DFT results

* OH-terminated amorphous SiO2 (4.1 OH nm⁻²), surface O atom (bonded to H and Si, and to Nb of the adsorbate; level with the adsorbate-free surface's top heavy atom) beside the adsorbed product of the step O-H* + O-NbF4* → (O)2NbF3* + HF (earlier: NbF5 monomer binds at O-H and loses F as HF), at a coverage of 0.69/nm²: HSE06 ΔSCF on r2SCAN+rVV10 geometries (remark: its lab check passed, but had no case like this; one small patch, and a learned potential made the glass; the surface is metastable, as it has a lower form; the product may have lower forms) core-level O 1s binding energy (from the vacuum level of the adsorbate-free surface, calibrated to one measured line) 540.07 eV, core-level O 1s binding-energy shift (relative to the substrate's own line) 1.90 eV
* reaction Rh(acac)(cod)* + O* → Rh(acac)* + cyclo[CH(O)CH2CH2CHCHCH2CH2CH]* on Rh(111) precovered with 7.6 O per nm², 1.57 nm² cell, acac: acetylacetonate, cod: 1,5-cyclooctadiene: RPBE//rev-vdW-DF2 (remark: the layer rearranges into a higher form than its reference, and a lower one may exist; the layer has a lower arrangement that the search missed; the barrier may be too high, as the path starts above the reactants' lowest state; the search may have missed a lower arrangement of the layer; the barrier may be too low, as DFT didn't follow the whole path; DFT didn't follow the whole path) activation barrier from the separately adsorbed reactants 4.76 eV
* β-Ga2O3 (010) surface without adsorbates, Cl atom (in CH3AlCl; bonded to Al, and to Ga of the surface) of reacted AlMe2Cl (split into CH3AlCl (on Ga and O) and CH3 (on Ga)), at a coverage of 0.73/nm²: HSE06 ΔSCF on r2SCAN+rVV10 geometries (remark: not checked against measurements; the surface is metastable, as it has a lower form; other products may be lower) core-level Cl 2p3/2 binding-energy shift (relative to Cl bonded to Al in gaseous AlMe2Cl) 0.55 eV
* V_O–N complex near the a-ZrO2/a-SiO2 interface, 0.3 Å from interface 1 on the amorphous ZrO2 side: HSE06 (remark: one site in one model; this method missed its lab check) isotropic N-14 hyperfine coupling of the atom with the most spin (charge state 0) 23.6 MHz